Task: estimate the PBE result for Co6 Fe1 Mn1 (No. 123).
Answer: heat of formation 0.1 eV/atom

Q: What does MS2 give for a 2D sheet of Mo1 Se1 Te1 (remark: doubtful: it includes the strain energy of another functional's geometry)?
A: The heat of formation is -0.4 eV/atom.

Task: estimate the RPBE result for Cd4 S3 Se3 Zn2 (No. 164) (remark: doubtful: it includes the strain energy of another functional's geometry).
Answer: heat of formation -0.4 eV/atom

Q: What does PBEsol give for Cd1 Mg1 P4 Sn2 (No. 82)?
A: The heat of formation is -0.2 eV/atom.

Q: What does revPBE give for Hf3 O8 Zr1 (No. 2) (remark: doubtful: it includes the strain energy of another functional's geometry)?
A: The heat of formation is -3.3 eV/atom.

Task: estimate the vdW-DF-cx result for La2 O6 Ru1 V1 (No. 123) (remark: doubtful: it includes the strain energy of another functional's geometry).
Answer: heat of formation -2.7 eV/atom

Task: estimate the r2SCAN result for InAsO4 (P3121) (remark: doubtful: it includes the strain energy of another functional's geometry).
Answer: heat of formation -1.5 eV/atom
In the lab, InAsO4 (phase not stated) shows a formation enthalpy of -233.8 kcal/mol (298 K).

Task: estimate the PBEsol result for ZrCrN2 (P-6m2).
Answer: heat of formation -0.9 eV/atom

Task: estimate the MS2 result for InLiO (P4/mmm) (remark: doubtful: it includes the strain energy of another functional's geometry).
Answer: heat of formation -1.2 eV/atom

Task: estimate the SevenNet-l3i5 (machine-learned potential) result for cobalt monotelluride (CoTe) (No. 194).
Answer: heat of formation -0.1 eV/atom
In the lab, CoTe (P63/mmc) shows a formation enthalpy of -38 kJ/mol (298 K).

Task: estimate the SevenNet-l3i5 (machine-learned potential) result for EuCoPdAl9 (P-6m2).
Answer: heat of formation -0.4 eV/atom

Task: estimate the PBE+D3 result for Ge3 N8 Sn3 (No. 146) (remark: doubtful: it includes the strain energy of another functional's geometry).
Answer: heat of formation 0.2 eV/atom

Task: estimate the LDA result for Al1 N2 Y1 (No. 12) (remark: doubtful: it includes the strain energy of another functional's geometry).
Answer: heat of formation -1.6 eV/atom

Task: estimate the PBEsol result for Bi2 Ca1 Pb2 (No. 164).
Answer: heat of formation -0.2 eV/atom

Q: What does PBEsol give for Ba1 Ca1 O6 Sn2 (No. 123)?
A: The heat of formation is -2.2 eV/atom.

Task: estimate the MACE-MPA-0+D3(BJ) (machine-learned potential) result for K1 La1 Te2 (No. 166).
Answer: heat of formation -1.5 eV/atom